Computed values

- tetragonal Ti2Co3Ni4Al5 (P4mm): PBEsol+SOC density of states within about 0.4 eV of the Fermi level 0.707 states/eV per atom
- Be2Ru (P63/mmc), neutral Be vacancy (site 2 of 2), 36-atom cell: HISS density of states within about 0.4 eV of the Fermi level 0.446 states/eV per atom
- tetragonal MgLa2Cu2 (P4/mbm): r2SCAN density of states within about 0.4 eV of the Fermi level 0.816 states/eV per atom
- tetragonal NbRu2Fe (P4/mmm), neutral Nb vacancy, supercell size: 32 atoms: r2SCAN density of states within about 0.4 eV of the Fermi level 0.472 states/eV per atom, spin polarisation near the Fermi level 10.64 %, net spin moment of the cell 35.92 μB, largest spin moment on one atom 3.459 μB
- monoclinic In6N2P3Sb (Pm), Si at the P position (site 2 of 3), substitution level 1/6: HSE06 density of states within about 0.4 eV of the Fermi level 0.129 states/eV per atom
- trigonal Hf5Si3 (P-31m), La at the Hf position (15-fold site), substitution level 1/30: r2SCAN+SOC density of states within about 0.4 eV of the Fermi level 0.478 states/eV per atom
- tetragonal PdGa5 (I4/mcm), neutral Ga antisite on the Pd site, supercell size: 24 atoms: r2SCAN (remark: doubtful) density of states within about 0.4 eV of the Fermi level 0.271 states/eV per atom
- HfFe2Ni3 (Imm2): rVV10 density of states within about 0.4 eV of the Fermi level 0.999 states/eV per atom, spin polarisation near the Fermi level -46.38 %, largest spin moment on one atom 2.151 μB
- hexagonal Ca2Mg3Zn (P63/mmc), neutral Mg antisite on the Zn site, supercell size: 36 atoms: r2SCAN density of states within about 0.4 eV of the Fermi level 0.547 states/eV per atom
- lacunar spinel Nb4GaS8, neutral S vacancy (4-fold site), supercell size: 26 atoms: PBEsol density of states within about 0.4 eV of the Fermi level 0.426 states/eV per atom
- cubic ScHfIrCo (F-43m), neutral interstitial He, supercell size: 32 atoms: optPBE-vdW density of states within about 0.4 eV of the Fermi level 0.626 states/eV per atom, spin polarisation near the Fermi level 3.33 %, net spin moment of the cell 6.318 μB, largest spin moment on one atom 1.027 μB
- 2Ha-TaSe2, Sb at the Ta position, substitution level 1/8: r2SCAN (remark: doubtful: the cells may differ in a second way, such as a distortion that only some of them made, so their differences needn't come from the stated change) density of states within about 0.4 eV of the Fermi level 0.512 states/eV per atom
- Ge7SiC4 (P3m1), neutral C vacancy (site 4 of 4), 36-atom cell: GFN1-xTB (tight binding) density of states within about 0.4 eV of the Fermi level 0.203 states/eV per atom
- trigonal Hf2ZrC2N (P3m1): r2SCAN+SOC density of states within about 0.4 eV of the Fermi level 0.155 states/eV per atom
- hexagonal YRh3Sn2 (P6mm): r2SCAN+D3(BJ) density of states within about 0.4 eV of the Fermi level 0.308 states/eV per atom
- tetragonal Ag4TeSe5 (I4/m), Cl at the Se position (next to 5 Ag and 1 Te), substitution level 1/15: HSE06 density of states within about 0.4 eV of the Fermi level 0.386 states/eV per atom
- hexagonal Mg2Ga (P-62m): WC density of states within about 0.4 eV of the Fermi level 0.399 states/eV per atom
- tetragonal Pt3Al (P4/mbm): rev-vdW-DF2 density of states within about 0.4 eV of the Fermi level 0.539 states/eV per atom
- hexagonal MgHf2C (P63/mmc), Cd at the Mg position, substitution level 1/8: HSE06 density of states within about 0.4 eV of the Fermi level 0.463 states/eV per atom
- rocksalt InSe (Fm-3m): GAM density of states within about 0.4 eV of the Fermi level 0.518 states/eV per atom
- orthorhombic ScTaC2 (Pmmn), neutral C vacancy (next to 4 Sc and 2 Ta), supercell size: 32 atoms: r2SCAN density of states within about 0.4 eV of the Fermi level 0.187 states/eV per atom
- rhombohedral LaPt4CuGa2 (R-3m), Zn at the Ga position, 25% Zn-doped: SG4 density of states within about 0.4 eV of the Fermi level 0.435 states/eV per atom
- Zr2Cu2Si2AsP (P4mm): r2SCAN-L density of states within about 0.4 eV of the Fermi level 0.194 states/eV per atom
- tetragonal Sr2IrZn7 (P-4m2), neutral Sr vacancy, supercell size: 30 atoms: SG4 density of states within about 0.4 eV of the Fermi level 0.503 states/eV per atom
- Hf4ZnN2 (P21/m), neutral H interstitial, 28-atom cell: r2SCAN+D3(BJ) density of states within about 0.4 eV of the Fermi level 0.285 states/eV per atom
- orthorhombic La2Ni3PtGe4 (C222), Al at the Ge position (site 1 of 3), substitution level 1/12: SOGGA density of states within about 0.4 eV of the Fermi level 0.629 states/eV per atom
- hcp Y (P63/mmc), substitutional Zr, substitution level 1/36: HSE06 density of states within about 0.4 eV of the Fermi level 1.392 states/eV per atom
- AlB2-type HfB2 (P6/mmm), Ir substituting for Hf, 1 in 8: SCAN density of states within about 0.4 eV of the Fermi level 0.190 states/eV per atom
- orthorhombic Cu5Ge (Cmmm), neutral Ge antisite on the Cu site (site 1 of 3), supercell size: 36 atoms: rVV10 density of states within about 0.4 eV of the Fermi level 0.290 states/eV per atom
- orthorhombic HfSc2Pt2Ag3 (Amm2): r2SCAN+rVV10 density of states within about 0.4 eV of the Fermi level 0.538 states/eV per atom
- CuAl7 (P4/mmm), neutral Cu-on-Al antisite (site 3 of 4), 32-atom cell: HISS density of states within about 0.4 eV of the Fermi level 0.308 states/eV per atom
- rhombohedral CaTiSb2 (R-3m), Ga at the Ti position, substitution level 1/7: HISS density of states within about 0.4 eV of the Fermi level 0.226 states/eV per atom